solid Co(C7H10N2)2(C8H5F3NO)2 (C7H10N2 has SMILES CN(C)c1ccncc1, C8H5F3NO has SMILES [O-]C(=Cc1ccccn1)C(F)(F)F), crystal of discrete molecules packed in P-1, 1 f.u. in the primitive cell by r²SCAN-D4//rev-vdW-DF2 (remark: the same calculation in rev-vdW-DF2 missed its lab check on differences between like compounds; melting and decomposition are ignored; this method overstates metal-organics' vapor pressures, on average over tenfold; a free molecule has an imaginary mode; a very soft mode may overstate the entropy and pressure) → log10 of the 25 °C saturation vapor pressure in Pa -15.2, log10 of the 275 °C saturation vapor pressure in Pa 1.6, log10 of the 325 °C saturation vapor pressure in Pa 3.3, log10 of the 375 °C saturation vapor pressure in Pa 4.7, temperature at which the vapour pressure of the solid reaches 1 Torr 562 K
monoclinic hafnium(IV) oxide (P21/c, no. 14), La_{Hf}–Ta_{Hf} complex, charge +1, spin 1/2, about C1 symmetry, nucleus: Hf with 7 O at 2.02 to 2.49 Å, 2.04 Å from the atom with the most spin by r²SCAN on HSE06 geometries (remark: the isotropic part lacks core polarization) → ¹⁷⁷Hf Fermi contact hyperfine interaction -18.5 MHz, ¹⁷⁷Hf dipolar HFC A_dip (A∥ = A_iso + 2A_dip) -0.81 MHz
H-terminated InN(000-1), reaction InCH3(g) + H* → InH(CH3)* (insertion in a surface bond) at a surface N atom, fractional H surface coverage 0.75, slab supercell with 1.30 nm² surface area per side by HSE06-D3(BJ)//r²SCAN+rVV10 (remark: not checked against measurements) → surface reaction barrier from the adsorbed reactant, E_act 1.76 eV, saddle-point energy relative to the separated reactants 0.24 eV, activation energy for the back reaction 1.07 eV
gaseous SiCl3(hfac), name: trichloro(hexafluoroacetylacetonato)silane by ωB97M-V//ωB97X-D3(BJ) → weight of O-centered 2p orbitals in the vertical-ionization hole orbital 69 %, weight of C-centered 2p orbitals in the vertical-ionization hole orbital 16 %, weight of F-centered 2p orbitals in the vertical-ionization hole orbital 6 %, weight of C-centered 2s orbitals in the vertical-ionization hole orbital 4 %, root-mean-square (RMS) radius of the orbital from which the electron is removed in vertical ionization 1.6 angstrom
aqueous equilibrium [Cr(SO4)(H2O)5]⁺ + SO4²⁻ ⇌ [Cr(SO4)2(H2O)4]⁻ + H2O, ligand, in any protonation state: sulfate by LC-ωPBE-D3(BJ)/SMD//B3LYP-D4 with no outer waters (remark: the same calculation in ωB97M-V/SMD missed its lab check; the method's mean absolute error on like measurements is 10.4 log units) → log10 of the complex formation constant at 25 °C 14.5
wurtzite gallium mononitride, Be_{Ga}–Ca_{Ga} complex, charge -1, spin 1/2, about C1 symmetry, nucleus: Ga with 4 N at 1.92 to 1.96 Å, 1.96 Å from the atom with the most spin by DFT-HSE06 (remark: the isotropic part lacks core polarization) → isotropic hyperfine parameter a(⁶⁹Ga) -96.0 MHz, ⁶⁹Ga anisotropic hyperfine parameter b (A∥ = a + 2b) -1.34 MHz
bare (110)-oriented tungsten surface, C atom (bonded to 3 H and N; one of 9 alike) of intact adsorbed Ta(NMe2)5, coverage = 0.88/nm2 by PBEsol ΔSCF on r²SCAN+rVV10 geometries (remark: not checked against measurements; partly dissociated, with a bond stretched by over 18%; at best metastable, as a reacted form is lower) → C 1s BE shift (adsorbate-free surface WF added, ref. C bonded to 3 H and N in PDMAT gas) -0.58 eV
amorphous Ga-Zn mixed oxide with a molar Ga-to-Zn ratio of 1:5, O atom (bonded to 2 Ga and 1 Zn at 1.86 to 1.92 Å), sample 7, generated by quenching, no defect introduced by r²SCAN with semicore states (remark: such values missed their lab check; a learned potential made the glass) → ¹⁷O QCC (C_Q) 6.17 MHz
reaction Ir(EtCp)(chd)* → Ir(EtCp)* + chd* on Ir(211) precovered with 5.5 H per nm², 1.82 nm² cell, chd: 1,3-cyclohexadiene by optB88-vdW//rev-vdW-DF2 (remark: the same calculation in rev-vdW-DF2 missed its lab check on clean surfaces' barriers; an adsorbate's ring lies on the surface, and has nearly left its metal; DFT didn't follow the whole path; the saddle is mainly another motion than the bond's breaking) → transition-state energy relative to the adsorbed reactant 1.48 eV
wurtzite AlN (P63mc), Ga on Al's site next to Zr on Al's site, charge 0, spin 1/2, about Cs symmetry, nucleus: Zr with 5 N at 2.06 to 2.72 Å, part of the defect and with the most spin by DD-PBE0 on HSE06 geometries (remark: hardly checked against measurements for such a metal; much of the isotropic part may be the PAW potential's error; the isotropic part is numerically unsure by about 3 MHz; the orbital term is left out, and may be large; the isotropic part lacks core polarization) → ⁹¹Zr isotropic hyperfine coupling constant 101 MHz
intact Si–Si bond near the interface between SiO2 and relaxed Si0.5Ge0.5(001), 0.7 Å into the Si0.5Ge0.5 from interface 2, total charge 0, reaction: Si-Si + HF → Si-F + H-Si by RPBE (remark: one path at one site in one model; not checked against measurements) → IS energy referenced to the separated reactants, neutral site and gas-phase HF 0.55 eV, apparent reaction barrier measured from the isolated neutral site and gaseous HF 1.93 eV, final-state energy relative to the isolated neutral site and gas-phase HF 0.46 eV
amorphous 1:1:4 indium-gallium-zinc oxide, Ga atom (bonded to 4 O; 2.89 Å from the defect) at interstitial H (charge +1; as a hydroxyl; nearest metals Zn at 2.4 Å, Zn at 2.4 Å, Zn at 2.5 Å, Zn at 2.7 Å and In at 2.7 Å) by DFT-r2SCAN (remark: such values missed their lab check; a learned potential made the glass) → ⁷¹Ga C_Q 12.4 MHz, EFG asymmetry parameter η 0.62
elementary step CCHCH2CHCCH2CH2CO* + * → CCHCH2CHCCHCH2CO* + H* on Pt(111) by optB88-vdW//rev-vdW-DF2 (remark: the same calculation in rev-vdW-DF2 missed its lab check) → transition-state energy relative to the adsorbed reactant 1.14 eV
reaction Hf(CH3)2Cp2* → Hf(CH3)2(Cp)* + (Cp)* on Hf/N-terminated HfN(100) by rev-vdW-DF2 (remark: the saddle is mainly another motion than the bond's breaking) → hafnium-carbon distance in the activated complex (bond being broken) 2.41 angstrom, TS imaginary mode frequency with a frozen slab (absolute value) 43 cm⁻¹, Bader charge on the adsorbate in the transition state (net) -0.74 e, zero-point energy contribution to the forward activation barrier -0.07 eV
aqueous-phase scission of the zirconium–oxygen bond in Zr(OH)3-OZr(OH)3 (a molecular model for ZrO2) by the HF2⁻ ion, explicit solvation by 6 further H2O, 1 mol dm⁻³ etchant, mechanism in which the metal first coordinates the new ligand by r²SCAN-D4/SMD//B3LYP-D4 (remark: this method missed its lab check; includes the metal's uptake of water; the metal may hold too few waters; forms with a further bridge, which can be much lower, were left out) → Gibbs free energy of the reactant complex relative to the separated reactants at 25 °C -98.4 kJ mol⁻¹, first transition-state free energy referenced to the reactants at infinite separation (zirconium–fluorine bond formation, 25 °C) -67.3 kJ mol⁻¹, G_rel of the 1st intermediate (intact bond, new metal-bound group other than H2O, T = 25 °C, referenced to separated reactants) -126.3 kJ mol⁻¹, Gibbs free energy of TS2 (Zr–F bond formation) relative to the separated reactants at 25 °C -93.8 kJ mol⁻¹, ΔG of the second intermediate vs. separated reactants (bond intact, new ligand other than H2O on the metal, 25 °C) -148.0 kJ mol⁻¹, Gibbs energy of the third transition state relative to the separated reactants (Zr-O forms and Zr-O breaks, 25 °C) -96.0 kJ/mol
polar orthorhombic (Pca21) ZrO2 with Sc on 6.25% of the cation sites and H on 3.12% of the anion sites, stress-free, one quasi-random Zr30Sc2O62H2 cell, single domain, axis 1 the long one and 3 along the polarization as counted from fluorite by r²SCAN+rVV10 → clamped-ion contribution to the piezoelectric constant e33 0.63 C m⁻², ion-relaxation contribution to e33 -2.09 C m⁻², C33 at fixed internal atomic coordinates 416 GPa
3C-carborundum (F-43m, no. 216), V_{C}, N↑ − N↓ equivalent to 1 μB at q = +1 and 0 μB at q = 0 by DD-r²SCAN (remark: a lower electronic state was found; such values missed their lab check) → vertical photoionization energy for electron emission from charge state 0 1.29 eV, vertical photoluminescence energy for hole capture at charge 0 1.31 eV
the reaction Rh(CH2CHCHCH2)(Cp)* + O* → Rh(CH2CHCCH2)(Cp)* + OH* on Rh(111) precovered with 10.2 O per nm², 1.57 nm² cell by r²SCAN+rVV10//rev-vdW-DF2 (remark: the same calculation in rev-vdW-DF2 missed its lab check on clean surfaces' barriers; an adsorbate's ring lies on the surface, and has nearly left its metal; the barrier may be too high, as the path starts above the reactants' lowest state; the slab's lower magnetic state isn't used) → activation barrier with respect to the separately adsorbed reactants 2.47 eV
TiN (Fm-3m), open step along [11-2] on the N-ended (111) surface, unreconstructed, one layer high, from the vicinal (243) surface with terraces 8.9 Å wide, lowest-energy edge termination in PBEsol at midway chemical potentials, whose least coordinated atom is N with 3 neighbours, with 1 fewer N atom per period than the crystal and its terraces would have by DFT-PBEsol (remark: the same calculation in r2SCAN+rVV10 missed its lab check; the unreconstructed terrace may be unstable against steps) → step energy per repeat unit at the midpoint of the pure-element chemical potential limits -1738 meV, ledge energy per unit length at the centre of the chemical potential window set by the pure elements -336.9 meV/Å, step energy per repeat unit under Ti-rich conditions (Δμ_Ti = 0 relative to elemental Ti) -3681 meV, step energy per repeat unit under N-rich conditions (Δμ_N = 0 relative to elemental N) 206 meV
OH-terminated m-ZrO2(-111) (4.5 bridging OH nm⁻²), surface Zr atom (bonded to 6 O, and to O of the adsorbate; 1.2 Å below the adsorbate-free surface's top heavy atom) beside adsorbed atomic O, coverage = 0.75/nm2 by r²SCAN ΔSCF on r²SCAN+rVV10 geometries (remark: its lab check passed, but had no case like this; a bond of the surface opens; less sure for a transition metal in a compound) → ΔEB(Zr 3d5/2) relative to the substrate line 0.50 eV, initial-state term of ΔEB(Zr 3d5/2) relative to the substrate line 0.39 eV, Zr 3d5/2 final-state shift vs. the substrate line 0.11 eV
gaseous AlEt2Cl, name: chlorodiethylaluminium by binary-encounter-Bethe (BEB) theory on G0W0 levels//ωB97X-D3(BJ) (remark: this method missed its lab check) → maximum total ionisation cross section by electron impact 18.9 Å²
amorphous In-Zn mixed oxide with a molar In-to-Zn ratio of 5:1, O atom (neighbours Zn at 2.11 Å (which has 5 O), Zn at 2.16 Å (4 O), In at 2.17 Å (5 O), In at 2.18 Å (3 O); 2.62 Å from the defect) at an O vacancy (charge 0; the missing O was bonded to 2 In and 1 Zn; nearest metals In at 1.2 Å, In at 2.1 Å, Zn at 2.2 Å, Zn at 3.1 Å and In at 3.4 Å) by r²SCAN with half a core hole (remark: such values missed their lab check; a learned potential made the glass) → O K-edge NEXAFS onset shift referenced to the same atom without the defect -0.30 eV, O K-edge XANES centroid shift (same atom, with defect minus without) -0.07 eV
hydrogenated amorphous silicon (a-Si:H) containing 10% hydrogen (H12Si108 supercell), reaction Si-Si + HBr → Si-Br + H-Si of one molecule with one Si-Si bond, one Si–Si bond (2.43 Å) chosen for a low-lying TS, with 4 Si around the attacked atom and 4 Si around the leaving atom, whose other bonds lie at 94°, 104° and 126° to it by r²SCAN+rVV10 (remark: this method missed its lab check on reaction energies; a learned potential made the glass; other bonds change too; some cells of the glass have a lower form) → ΔG_rxn (25 °C, each gas at 1 bar) -0.09 eV, ΔG_rxn (400 °C, each gas at 1 bar) 0.44 eV, ΔG_rxn (900 °C, each gas at 1 bar) 1.12 eV
ZrN (zirconium(III) nitride) (Fm-3m, no. 225), vacancy-mediated K diffusion, replacing zirconium, with a zirconium-site vacancy as its partner by optB86b-vdW on r²SCAN geometries (remark: the same calculation in r2SCAN missed its lab check) → activation energy of diffusion at a fixed vacancy concentration 4.14 eV
dimerized Si(100) (2×1) with a monolayer of F, one on each dimer atom, N atom (bonded to 2 C and Hf; N-C 1.45 Å, N-Hf 2.00 Å) of intact adsorbed HfCp(NMe2)3, coverage = 0.85/nm2 by HSE06 ΔSCF on r²SCAN+rVV10 geometries (remark: not checked against measurements; partly dissociated, with a bond stretched by over 18%; at best metastable, as a reacted form is lower) → core-level shift of N 1s, referenced to N bonded to 2 C and Hf in isolated HfCp(NMe2)3, mean of 3 such atoms 1.10 eV
neodymium-doped tetragonal HfO2 (space group P42/nmc) with Nd on 6.25% of its cation sites and compensating vacancies on 1.56% of its O sites, Hf30Nd2O63 SQS supercell, one configuration, matched to the polar phase's (111) plane at +2% biaxial strain, own lowest-energy orientation by r²SCAN+rVV10 (remark: this method missed its lab check; the tetragonal cell is distorted, and is tetragonal only on average) → energy relative to the polar o-phase (Pca2_1) film 12.1 meV per formula unit
InGaZnO4 (indium gallium zinc oxide), primary knock-on oxygen atom, layered, Ga/Zn ordering, b < a < c, PKA with 1 Ga and 3 In nearest neighbours, 182 atoms at 0 K, fired in the [-0.93 1 -0.13] direction, 51° from the closest bond, track passing 0.7 Å from the O atom 3.3 Å ahead, one simulation of a 20.6 eV kick by r²SCAN molecular dynamics (remark: may be off, as a trajectory didn't conserve energy well) → distance between the recoiling atom and its original site 2.85 fs into the recoil 0.45 angstrom, distance between the recoiling atom and its original site 4.28 fs into the recoil 0.67 angstrom, distance between the recoiling atom and its original site 5.73 fs into the recoil 0.88 angstrom, distance between the recoiling atom and its original site 8.73 fs into the recoil 1.31 angstrom, distance between the recoiling atom and its original site 12.78 fs into the recoil 1.83 angstrom, distance between the recoiling atom and its original site 19.1 fs into the recoil 2.54 angstrom
Zn_Si near the a-SiO2/a-InGaZnO4 interface (model 2), interface 2, depth 1.9 Å into a-SiO2, 4 oxygen neighbors by DFT-r2SCAN (remark: one site in one model; includes a wider rearrangement of the stack; involves a charge at which the stack's own anions bond to each other; not converged with the cell's size; the same calculation in HSE06 missed its lab check) → trap energy ET − EV for the 0/-2 transition, with respect to the a-InGaZnO4 valence band 0.80 eV
amorphous 2:1:1 indium-gallium-zinc oxide, In atom (bonded to 5 O; 3.07 Å from the defect) at an O vacancy with one H 2.6 Å away (charge -1; as H on metal; the missing O was bonded to 3 In; the metals nearest to the vacant site are In at 1.7 Å, In at 1.8 Å, In at 2.3 Å, In at 3.1 Å and Ga at 3.4 Å) by DFT-r2SCAN (remark: such values missed their lab check, which had only other elements; a learned potential made the glass; it may ionize in a larger cell; metals trap two of the electrons, and in HSE06 such forms are almost never as stable as charge +1) → ¹¹⁵In C_Q 83 MHz, EFG asymmetry parameter η 0.34
amorphous In-Zn mixed oxide with a molar In-to-Zn ratio of 2:1, In atom (neighbours O at 2.09, 2.12, 2.15, 2.21 and 2.28 Å; nearest metal Zn at 3.25 Å; 2.61 Å from the defect) at interstitial H (charge +1; as a hydroxyl; nearest metals In at 2.6 Å, In at 2.6 Å, In at 2.6 Å, In at 2.7 Å and Zn at 2.8 Å) by DFT-r2SCAN (remark: not checked against measurements; a learned potential made the glass; includes a lasting rearrangement of the glass; without the cell's charged background, about 0.2 eV higher per unit of positive charge; with the core hole its sign may differ) → initial-state ΔBE(In 1s) vs. the In mean in the defect-free film 0.61 eV, initial-state In 1s core-level binding energy shift relative to the same atom in the defect-free structure 0.50 eV
surface reaction SiH3N(CH3)2* → SiH2N(CH3)2* + H* over IrSi(011), Si-terminated, axes b < a < c, with a preadsorbed Ir density of 19.1 per nm², cell cross-section 1.57 nm^2 by optB88-vdW//rev-vdW-DF2 (remark: the same calculation in rev-vdW-DF2 missed its lab check on clean surfaces' barriers; the saddle is mainly another motion than the bond's breaking) → transition-state energy relative to the gas-phase reactant -1.56 eV
gas-phase reaction Cr(CO)5(NH3) → Cr(CO)4(NH3) + CO by a collision-limit estimate on CCSD(T)//PBE0-D3(BJ) (remark: not checked against measurements; the program warned about an electronic state) → log₁₀ of the upper-bound high-pressure-limit rate coefficient in s⁻¹ at 200 °C 2.4, log₁₀ of the upper-bound high-pressure-limit rate coefficient in s⁻¹ at 300 °C 5.2, log₁₀ of the upper-bound high-pressure-limit rate coefficient in s⁻¹ at 400 °C 7.2